Simulation summary

Crystal  Symmetry  System  Functional  Result
orthorhombic La$_3$Pd$_3$Pt  Imm2, orthorhombic  -  DFT-r2SCAN  mean Bader atomic volume of lanthanum 22.5 Å3; mean Bader atomic volume of palladium 25.8 Å3; mean Bader atomic volume of platinum 26.2 Å3
monoclinic CsAg$_2$CuS$_2$  C2/m, monoclinic  -  r²SCAN+rVV10  calculated bandgap 1.88 eV
triclinic KSnS$_3$  P-1, triclinic  Sn-119 Moessbauer spectrometry  r²SCAN+rVV10  chemical isomer shift of tin relative to SnO$_2$ or CaSnO$_3$ 1.24 mm/s; quadrupole splitting ΔE$_Q$ of Sn 0.39 mm/s; main component V$_{zz}$ of the EFG tensor at Sn -4.56 ×10²¹ V/m²; η$_Q$(Sn) 0.41
triclinic Cs$_2$CaPu$_3$O$_{12}$  P-1, triclinic  -  r²SCAN+U  calculated bandgap 1.32 eV
orthorhombic RbTlHg$_2$Se$_4$  I222, orthorhombic  -  r²SCAN+rVV10  E$_f$ -0.52 eV atom⁻¹
ZnBe3Te4  P-43m  -  DFT-r2SCAN  conduction-band effective mass 0.38 m0
tetragonal VCuGe$_2$  P4/nmm, tetragonal  -  DFT-r2SCAN  imaginary part of the interband dielectric function at 3 eV 19; imaginary part of the interband dielectric function at 5 eV 12
Hg2SiF6  P-1  -  r²SCAN+rVV10  mean net atomic charge of Hg from Bader analysis 0.81 e; mean net atomic charge of Si from Bader analysis 3.41 e; mean net atomic charge of F from Bader analysis -0.84 e
monoclinic Zr$_4$Nb$_2$In$_3$C$_3$  C2/c, monoclinic  -  DFT-r2SCAN  mean net atomic charge of Zr from Bader analysis 1.59 e; mean net atomic charge of Nb from Bader analysis 1.19 e; mean net atomic charge of In from Bader analysis -0.82 e; mean net atomic charge of C from Bader analysis -2.10 e
triclinic Ag$_2$AlAsS$_4$  P1, triclinic  -  DFT-r2SCAN  minimum aluminum–sulfur bond distance d$_{min}$ 2.17 Å; minimum arsenic–sulfur bond distance d$_{min}$ 2.29 Å; minimum silver–sulfur bond distance d$_{min}$ 2.46 Å
orthorhombic YCuSn  Pnma, orthorhombic  -  DFT-r2SCAN  450 nm reflectance 42 %; 550 nm reflectance 47 %; 633 nm reflectance 52 %; 650 nm reflectance 53 %
orthorhombic Y$_4$NiGe$_8$  Pmm2, orthorhombic  -  DFT-r2SCAN  elastic modulus c$_{11}$ 181 GPa; elastic modulus c$_{12}$ 41.1 GPa; elastic modulus c$_{13}$ 55.1 GPa; elastic modulus c$_{22}$ 151 GPa; elastic modulus c$_{23}$ 63.9 GPa; elastic modulus c$_{33}$ 109 GPa